Computed values

Cu (111) bonded to C (0001) (graphite type) / r²SCAN+rVV10 (remark: this method failed its lab check) / interfacial work of separation: 0.45 J m⁻² / work of adhesion (capped at twice the metal surface energy): 0.45 J m⁻² / equilibrium contact angle: 139 °; vs experiment: Cu on C (diamond): work of adhesion 0.23 J/m² (liquid metal, contact angle)
Fe (110)/monolayer ZrS2 contact / r²SCAN+rVV10 / unrelaxed interfacial cleavage energy: 2.060 J m⁻² / interfacial spacing: 1.865 Å / work function Φ of the contact: 4.927 eV / vacuum-level shift ΔE_vac upon sheet adsorption: 0.212 eV
Ga2AsSb (110) contacted by TaB2 / r²SCAN with HSE06 band edges (remark: this method failed a lab check: a barrier's change between two contacts on one III–V crystal; this method failed a lab check: a barrier's change between two nitrides or other such compounds on Si or Ge) / Schottky barrier height for electrons: 0.03 eV / Schottky barrier height for holes: 0.38 eV
hexagonal SrIn2P2 (10-10)/cubic GeTe (110) / r²SCAN+rVV10 with HSE06 band edges / VBO (SrIn2P2 relative to GeTe): 0.66 eV / CBO (SrIn2P2 relative to GeTe): 1.38 eV
junction between In0.4375Al0.5625As0.5625Sb0.4375 and In0.875Ga0.125As0.8125Sb0.1875, strained to GaSb (001) / HSE06 with spin–orbit coupling / CBO (In0.875Ga0.125As0.8125Sb0.1875 relative to In0.4375Al0.5625As0.5625Sb0.4375): -0.839 eV / VBO (In0.4375Al0.5625As0.5625Sb0.4375 relative to In0.875Ga0.125As0.8125Sb0.1875): -0.097 eV / calculated band gap of In0.4375Al0.5625As0.5625Sb0.4375: 1.082 eV / calculated band gap of In0.875Ga0.125As0.8125Sb0.1875: 0.147 eV
cubic HfPdSn (110)/orthorhombic GeS (100) / r²SCAN+rVV10 with HSE06 band edges / VBO (HfPdSn relative to GeS): 0.54 eV / CBO (HfPdSn relative to GeS): -0.57 eV
orthorhombic SrSn (010)/tetragonal BaTiO3 (110) stack / r²SCAN+rVV10 with HSE06 band edges (remark: this method failed a lab check: a barrier's change between two metals on one substrate) / Schottky barrier height for electrons: 0.02 eV / Schottky barrier height for holes: 3.26 eV
junction between In0.6875Ga0.3125As0.875Sb0.125 and Al0.8125In0.1875Sb, strained to GaSb (001) / HSE06 with spin–orbit coupling / CBO (Al0.8125In0.1875Sb relative to In0.6875Ga0.3125As0.875Sb0.125): 1.335 eV / VBO (In0.6875Ga0.3125As0.875Sb0.125 relative to Al0.8125In0.1875Sb): -0.152 eV / calculated band gap of In0.6875Ga0.3125As0.875Sb0.125: 0.124 eV / calculated band gap of Al0.8125In0.1875Sb: 1.307 eV
InAlAs2 (001) contacted by Yb3Si5 / r²SCAN with HSE06 band edges (remark: this method failed a lab check: a barrier's change between two contacts on one III–V crystal; this method failed a lab check: a barrier's change between two nitrides or other such compounds on Si or Ge) / Schottky barrier height for electrons: 0.28 eV / Schottky barrier height for holes: 1.08 eV
MoSi2 (110)/monolayer GeS contact / r²SCAN+rVV10 (remark: the sheet didn't stay whole) / unrelaxed interfacial cleavage energy: 1.403 J m⁻² / interfacial spacing: 2.491 Å / work function Φ of the contact: 4.147 eV / vacuum-level shift ΔE_vac upon sheet adsorption: 0.101 eV
Pt3Mn deposited on a-ZrO2 / DFT (r2SCAN) (remark: a learned potential made the glass) / vacuum WF of the gate electrode with the dielectric removed: 5.042 eV / work of separation with slabs frozen at the interface geometry: 1.941 J m⁻²
Zr2Ni on Ge(111) / r²SCAN with HSE06 band edges (remark: this method failed its lab check) / Schottky barrier height for electrons: 0.53 eV / Schottky barrier height for holes: 0.12 eV
Ag(111) on NaCl(110) (rock salt structure) / r²SCAN+rVV10 / interfacial separation: 2.85 Å
Ibam Na3AgO2(110) on F-43m CdS(110) / r²SCAN+rVV10 / interfacial work of separation: 0.94 J m⁻² / shortest interatomic distance across the interface: 2.12 Å / potential step due to the interface dipole: -2.46 eV
orthorhombic CuSe2 (101)/rhombohedral Ag3AsS3 (11-20) / r²SCAN+rVV10 / shortest interatomic distance across the interface: 2.54 Å / potential step due to the interface dipole: -0.18 eV
a-Si0.7Zr0.3O1.45N0.36/monolayer WSe2 / DFT (r2SCAN) (remark: a learned potential made the glass; this method failed its lab check) / insulator mass density ρ: 3.084 g/cm3 / insulator ε_∞: 2.975